With DFT (r2SCAN), we obtain for PrCoGe$_3$ (I4mm) a states at the Fermi level per eV per atom of its element (Pr 5d) of 0.25, a states at the Fermi level per eV per atom of its element (Co 3d) of 0.60, a states at the Fermi level per eV per atom of its element (Ge 4s) of 0.045 and a states at the Fermi level per eV per atom of its element (Ge 4p) of 0.21. With DFT (r2SCAN), we obtain for Ca$_3$AuGa$_2$ (Cmmm) a states at the Fermi level per eV per atom of its element (Ca 3d) of 0.38, a states at the Fermi level per eV per atom of its element (Au 5d) of 0.041, a states at the Fermi level per eV per atom of its element (Ga 4s) of 0.049 and a states at the Fermi level per eV per atom of its element (Ga 4p) of 0.55. Calculations on Sr$_3$LaMn$_4$O$_{10}$ (Pm) with r2SCAN+U yield a states at the Fermi level per eV per atom of its element (Sr 4d) of 0.005, a states at the Fermi level per eV per atom of its element (La 5d) of 0.006, a states at the Fermi level per eV per atom of its element (La 4f) of 0.004, a states at the Fermi level per eV per atom of its element (Mn 3d) of 0.17 and a states at the Fermi level per eV per atom of its element (O 2p) of 0.051. Calculations on Sr3Pd4Sn2As2 (P-3m1) with DFT (r2SCAN) yield a states at the Fermi level per eV per atom of its element (Sr 4d) of 0.13, a states at the Fermi level per eV per atom of its element (Pd 4d) of 0.18, a states at the Fermi level per eV per atom of its element (Sn 5s) of 0.028, a states at the Fermi level per eV per atom of its element (Sn 5p) of 0.42, a states at the Fermi level per eV per atom of its element (As 4s) of 0.014 and a states at the Fermi level per eV per atom of its element (As 4p) of 0.32. Calculations on HfZrTiAl (I$\bar{4}$m2) with DFT (r2SCAN) yield a states at the Fermi level per eV per atom of its element (Hf 5d) of 1.11, a states at the Fermi level per eV per atom of its element (Zr 4d) of 0.85, a states at the Fermi level per eV per atom of its element (Ti 3d) of 1.70 and a states at the Fermi level per eV per atom of its element (Al 3p) of 0.43. With DFT (r2SCAN), we obtain for LaIr$_2$B$_2$ (Fddd) a states at the Fermi level per eV per atom of its element (La 5d) of 0.79, a states at the Fermi level per eV per atom of its element (La 4f) of 0.084, a states at the Fermi level per eV per atom of its element (Ir 5d) of 0.30 and a states at the Fermi level per eV per atom of its element (B 2p) of 0.18. Calculations on ordered LaAg$_2$In$_{0.5}$Ga$_{1.5}$ (P$\bar{4}$m2) with DFT (r2SCAN) yield a states at the Fermi level per eV per atom of its element (La 5d) of 1.19, a states at the Fermi level per eV per atom of its element (La 4f) of 0.11, a states at the Fermi level per eV per atom of its element (Ag 4d) of 0.097, a states at the Fermi level per eV per atom of its element (In 5s) of 0.047, a states at the Fermi level per eV per atom of its element (In 5p) of 0.47 and a states at the Fermi level per eV per atom of its element (Ga 4s) of 0.044. With DFT (r2SCAN), we obtain for Sr$_3$Zn$_4$Ga$_2$ (C2/m) a states at the Fermi level per eV per atom of its element (Sr 4d) of 0.60, a states at the Fermi level per eV per atom of its element (Zn 3d) of 0.011, a states at the Fermi level per eV per atom of its element (Ga 4s) of 0.020 and a states at the Fermi level per eV per atom of its element (Ga 4p) of 1.11. Calculations on RhPd$_6$Pt (P4/mmm) with DFT (r2SCAN) yield a states at the Fermi level per eV per atom of its element (Rh 4d) of 1.53, a states at the Fermi level per eV per atom of its element (Pd 4d) of 1.09 and a states at the Fermi level per eV per atom of its element (Pt 5d) of 1.28. With DFT (r2SCAN), we obtain for Zr3Ag2Zn4 (P-3m1) a states at the Fermi level per eV per atom of its element (Zr 4d) of 0.70, a states at the Fermi level per eV per atom of its element (Ag 4d) of 0.037 and a states at the Fermi level per eV per atom of its element (Zn 3d) of 0.009. With DFT (r2SCAN), we obtain for NaZnSb (P4/nmm) a states at the Fermi level per eV per atom of its element (Zn 3d) of 0.005, a states at the Fermi level per eV per atom of its element (Sb 5s) of 0.00 and a states at the Fermi level per eV per atom of its element (Sb 5p) of 0.17. With r2SCAN+rVV10, we obtain for Ba$_3$Au$_4$P$_2$ (C2/m) a states at the Fermi level per eV per atom of its element (Ba 5d) of 0.18, a states at the Fermi level per eV per atom of its element (Au 5d) of 0.048 and a states at the Fermi level per eV per atom of its element (P 3p) of 0.22. With DFT (r2SCAN), we obtain for CaFe$_3$Al$_9$ (C2/m) a states at the Fermi level per eV per atom of its element (Ca 3d) of 0.23, a states at the Fermi level per eV per atom of its element (Fe 3d) of 0.68 and a states at the Fermi level per eV per atom of its element (Al 3p) of 0.18. Calculations on LaFe (R$\bar{3}$m) with r2SCAN+rVV10 yield a states at the Fermi level per eV per atom of its element (La 5d) of 0.69, a states at the Fermi level per eV per atom of its element (La 4f) of 0.084 and a states at the Fermi level per eV per atom of its element (Fe 3d) of 0.74. Calculations on LaSc$_2$Ag$_2$In$_2$ (R$\bar{3}$m) with DFT (r2SCAN) yield a states at the Fermi level per eV per atom of its element (La 5d) of 0.86, a states at the Fermi level per eV per atom of its element (La 4f) of 0.15, a states at the Fermi level per eV per atom of its element (Sc 3d) of 0.79, a states at the Fermi level per eV per atom of its element (Ag 4d) of 0.075, a states at the Fermi level per eV per atom of its element (In 5s) of 0.045 and a states at the Fermi level per eV per atom of its element (In 5p) of 0.65. Calculations on Au1 N1 Ta3 (Cmcm, No. 63) with DFT (r2SCAN) yield a states at the Fermi level per eV per atom of its element (Ta 5d) of 0.59, a states at the Fermi level per eV per atom of its element (Au 5d) of 0.13 and a states at the Fermi level per eV per atom of its element (N 2p) of 0.052. With DFT (r2SCAN), we obtain for Ti$_2$NbSi$_2$ (P4/mbm) a states at the Fermi level per eV per atom of its element (Ti 3d) of 0.65, a states at the Fermi level per eV per atom of its element (Nb 4d) of 0.54 and a states at the Fermi level per eV per atom of its element (Si 3p) of 0.094. Calculations on Mg2IrIn (I-4m2) with DFT (r2SCAN) yield a states at the Fermi level per eV per atom of its element (Ir 5d) of 0.52, a states at the Fermi level per eV per atom of its element (In 5s) of 0.056 and a states at the Fermi level per eV per atom of its element (In 5p) of 0.45. With DFT (r2SCAN), we obtain for Zr$_3$MnAl$_3$Ge$_2$ (P$\bar{6}$2m) a states at the Fermi level per eV per atom of its element (Zr 4d) of 0.67, a states at the Fermi level per eV per atom of its element (Mn 3d) of 0.81, a states at the Fermi level per eV per atom of its element (Al 3p) of 0.11, a states at the Fermi level per eV per atom of its element (Ge 4s) of 0.005 and a states at the Fermi level per eV per atom of its element (Ge 4p) of 0.063. With DFT (r2SCAN), we obtain for La$_2$RuGe$_3$ (Fmmm) a states at the Fermi level per eV per atom of its element (La 5d) of 0.60, a states at the Fermi level per eV per atom of its element (La 4f) of 0.089, a states at the Fermi level per eV per atom of its element (Ru 4d) of 1.17, a states at the Fermi level per eV per atom of its element (Ge 4s) of 0.012 and a states at the Fermi level per eV per atom of its element (Ge 4p) of 0.37. With DFT (r2SCAN), we obtain for YFe$_2$Co$_2$B (Cmm2) a states at the Fermi level per eV per atom of its element (Y 4d) of 0.19, a states at the Fermi level per eV per atom of its element (Fe 3d) of 0.29, a states at the Fermi level per eV per atom of its element (Co 3d) of 0.63 and a states at the Fermi level per eV per atom of its element (B 2p) of 0.11. Calculations on Sr$_2$Rh$_4$ZnSb$_3$ (P$\bar{4}$m2) with DFT (r2SCAN) yield a states at the Fermi level per eV per atom of its element (Sr 4d) of 0.51, a states at the Fermi level per eV per atom of its element (Rh 4d) of 0.76, a states at the Fermi level per eV per atom of its element (Zn 3d) of 0.013, a states at the Fermi level per eV per atom of its element (Sb 5s) of 0.040 and a states at the Fermi level per eV per atom of its element (Sb 5p) of 0.59. Calculations on ordered Mg$_{0.5}$Zn$_{2.5}$Ga$_4$ (I$\bar{4}$) with DFT (r2SCAN) yield a states at the Fermi level per eV per atom of its element (Zn 3d) of 0.005, a states at the Fermi level per eV per atom of its element (Ga 4s) of 0.054 and a states at the Fermi level per eV per atom of its element (Ga 4p) of 0.15. With DFT (r2SCAN), we obtain for Zr$_6$PtZn (I4/mmm) a states at the Fermi level per eV per atom of its element (Zr 4d) of 0.70, a states at the Fermi level per eV per atom of its element (Pt 5d) of 0.21 and a states at the Fermi level per eV per atom of its element (Zn 3d) of 0.012. Calculations on La$_2$MgGaN (P4/mmm) with DFT (r2SCAN) yield a states at the Fermi level per eV per atom of its element (La 5d) of 0.38, a states at the Fermi level per eV per atom of its element (La 4f) of 0.044, a states at the Fermi level per eV per atom of its element (Ga 4s) of 0.004, a states at the Fermi level per eV per atom of its element (Ga 4p) of 0.33 and a states at the Fermi level per eV per atom of its element (N 2p) of 0.028. With r2SCAN+rVV10, we obtain for SrAu2Bi3 (C2/m) a states at the Fermi level per eV per atom of its element (Sr 4d) of 0.55, a states at the Fermi level per eV per atom of its element (Au 5d) of 0.12, a states at the Fermi level per eV per atom of its element (Bi 6s) of 0.038 and a states at the Fermi level per eV per atom of its element (Bi 6p) of 0.72. With DFT (r2SCAN), we obtain for Ta$_4$Cr$_3$Mn (P4/mmm) a states at the Fermi level per eV per atom of its element (Ta 5d) of 0.34, a states at the Fermi level per eV per atom of its element (Cr 3d) of 0.86 and a states at the Fermi level per eV per atom of its element (Mn 3d) of 0.45. Calculations on Zr$_3$Ir$_2$PdIn$_2$Al (Amm2) with DFT (r2SCAN) yield a states at the Fermi level per eV per atom of its element (Zr 4d) of 0.34, a states at the Fermi level per eV per atom of its element (Ir 5d) of 0.40, a states at the Fermi level per eV per atom of its element (Pd 4d) of 0.099, a states at the Fermi level per eV per atom of its element (In 5s) of 0.014, a states at the Fermi level per eV per atom of its element (In 5p) of 0.26 and a states at the Fermi level per eV per atom of its element (Al 3p) of 0.19. With DFT (r2SCAN), we obtain for Sc$_6$Fe$_2$Al (Immm) a states at the Fermi level per eV per atom of its element (Sc 3d) of 0.74, a states at the Fermi level per eV per atom of its element (Fe 3d) of 0.53 and a states at the Fermi level per eV per atom of its element (Al 3p) of 0.22. With DFT (r2SCAN), we obtain for Fe2CoZnC (C2/m) a states at the Fermi level per eV per atom of its element (Fe 3d) of 0.49, a states at the Fermi level per eV per atom of its element (Co 3d) of 0.64, a states at the Fermi level per eV per atom of its element (Zn 3d) of 0.009 and a states at the Fermi level per eV per atom of its element (C 2p) of 0.066. Calculations on ZnPt$_2$AuO$_6$ (Cmmm) with DFT (r2SCAN) yield a states at the Fermi level per eV per atom of its element (Zn 3d) of 0.004, a states at the Fermi level per eV per atom of its element (Pt 5d) of 0.54, a states at the Fermi level per eV per atom of its element (Au 5d) of 0.25 and a states at the Fermi level per eV per atom of its element (O 2p) of 0.14. Calculations on Zr2CoCu (Amm2) with DFT (r2SCAN) yield a states at the Fermi level per eV per atom of its element (Zr 4d) of 0.73, a states at the Fermi level per eV per atom of its element (Co 3d) of 0.32 and a states at the Fermi level per eV per atom of its element (Cu 3d) of 0.093.